Simulation summary

[PBEsol] Ca3PdGa3Sn2 [P-62m] (remark: doubtful): density of states within about 0.2 eV of the Fermi level = 0.341 states/eV per atom
[r2SCAN] α-Ti: density of states within about 0.2 eV of the Fermi level = 0.932 states/eV per atom, mean Fermi velocity = 3.118 10⁵ m/s
[LDA] Sc2OsCu [P4/mmm]: density of states within about 0.2 eV of the Fermi level = 0.589 states/eV per atom, mean Fermi velocity = 4.523 10⁵ m/s
[r²SCAN+D3(BJ)-ATM] Pd4Ag5 [Immm], +1.5% biaxial strain in the (100) plane: density of states within about 0.2 eV of the Fermi level = 0.401 states/eV per atom